{"formula": "Sc2CO", "sg": "No. 166", "xc": "DFT (r2SCAN)", "mean atomic volume [A^3/atom]": 12.1}
{"formula": "RbKMg2F6", "sg": "P4/mmm", "case": "-2.4% biaxial strain in the (001) plane", "xc": "PET-OMat-S (machine-learned potential)", "mean atomic volume [A^3/atom]": 13.3}